r2SCAN+rVV10 predicts that cadmium diphosphide (CdP$_2$) in #33 has a B$_0$ of 65 GPa. r2SCAN predicts that CoY$_{16}$Si$_{31}$ in #42 has a B$_0$ of 91 GPa. r2SCAN gives CuZn2GaTe4 in I-42m a B$_0$ of 52 GPa. r2SCAN gives ScCa$_7$F$_{16}$ in #225 a B$_0$ of 92 GPa.